Calculated properties

Calculations on tetragonal AlBP2 in P-4m2, No. 115 with DFT-PBEsol yield a cell volume per atom of 15.7 A^3/atom.
With DFT (LDA), we obtain for the CsCl-type MgY(110) surface (13.4 Å thick layer) a surface energy γ of 1.09 J/m².